First-principles data

1. lead scandium niobate (P4/mmm, No. 123): DFT (r2SCAN) formation energy -2.5 eV per atom